Within r²SCAN, CsLi₄GaO₄ (space group C2, monoclinic) is found to have a magnetic moment of 0.00 Bohr magnetons per atom.
Within r2SCAN+rVV10, MgMo₄B₄ (space group P4̄m2, tetragonal) is found to have a magnetic moment of 0.00 Bohr magnetons per atom.
Within r²SCAN, Ba₂ZnF₆ (space group I4/mmm, tetragonal) is found to have a magnetic moment of 0.00 Bohr magnetons per atom.
Within r2SCAN+rVV10, zinc-blende InN is found to have a magnetic moment of 0.00 Bohr magnetons per atom.
Within rev-vdW-DF2, Cu2HfI6 (space group P-3) is found to have a magnetic moment of 0.00 Bohr magnetons per atom.
Within r²SCAN, YRh₄In₄ (space group R3̄m, rhombohedral) is found to have a magnetic moment of 0.00 Bohr magnetons per atom.
Within HSE06+D3, TlOCl (space group Pmmn, orthorhombic) is found to have a magnetic moment of 0.00 Bohr magnetons per atom.
Within r²SCAN, Ba₃AlSnF₅ (space group R3̄m, rhombohedral) is found to have a magnetic moment of 0.00 Bohr magnetons per atom.
LaNiGa (space group Pnma, orthorhombic) was studied in r²SCAN, where its magnetic moment equals 0.00 Bohr magnetons per atom.
KLi₂(OH)₃ (space group P2₁/m, monoclinic) was studied in r2SCAN+rVV10, where its magnetic moment equals 0.00 Bohr magnetons per atom.
Within r²SCAN, Ga2AlP3 (space group Cmc21) is found to have a magnetic moment of 0.00 Bohr magnetons per atom.
Pb₂Cd(BO₃)₂ (space group P3̄, trigonal) was studied in vdW-DF3-opt2, where its magnetic moment equals 0.00 Bohr magnetons per atom.